{"formula": "ferroelectric orthorhombic HfO2", "case": "vacancy-Ti pair (V_O–Ti_Hf), charge -2, spin 1, on the O site with 4 Hf at a mean 2.18 Å, about C1 symmetry, nucleus: O with 3 Hf at 2.02 to 2.15 Å, 3.5 Å from the atom with the most spin", "xc": "HSE06 hybrid DFT", "remark": "the electron may be partly the host's own", "¹⁷O A_iso [MHz]": -2.97, "anisotropic ¹⁷O hyperfine coupling constant b (A∥ = a + 2b) [MHz]": -0.89, "¹⁷O quadrupolar coupling constant C_Q [MHz]": 1.67, "asymmetry parameter η": 0.58, "spin density integrated over the atom's Voronoi cell [electrons]": 0.019, "s-orbital spin population in the atom's PAW sphere [electrons]": 0.001}